## HfZrO4 (Pc), W on Hf's site next to interstitial H, an ordered alloy, in its lowest form at each charge
r2SCAN results
remark: not checked against measurements
relaxation volume (charge 0): -1.6 Å³

## rock-salt magnesium monoxide, zinc substitutional on magnesium (Zn(Mg)), most stable geometry for each charge state
DD-r2SCAN results
remark: not checked against measurements
relaxation volume (charge +1, Fermi level at the valence band top): 0.9 Å³
relaxation volume (charge +1, Fermi level at the conduction band bottom): 11.3 Å³

## 4H-carborundum (P6_3mc), silicon on the carbon site (Si(C)), most stable geometry for each charge state
DD-r2SCAN results
remark: not checked against measurements
relaxation volume (charge +1, Fermi level at the valence band top): 14.6 Å³
relaxation volume (charge +1, Fermi level at the conduction band bottom): 15.1 Å³
slope of the formation energy with tensile biaxial strain in the (001) plane (charge +1, Fermi level at the valence band top): -381 meV/%
slope of the formation energy with tensile strain under uniaxial stress along [100] (charge +1, Fermi level at the valence band top, minimum over orientations): -203 meV/%
slope of the formation energy with tensile strain under uniaxial stress along [100] (charge +1, Fermi level at the valence band top, maximum over orientations): -126 meV/%

## wurtzite aluminium nitride, calcium–vacancy complex (Ca(Al)–V(Al)), lowest-energy structure on the migration pathway
PBEsol results
remark: the pair may not be bound; not checked against measurements
relaxation volume (charge -4, Fermi level at the valence band top): 17.6 Å³
relaxation volume (charge -4, Fermi level at the conduction band bottom): -8.8 Å³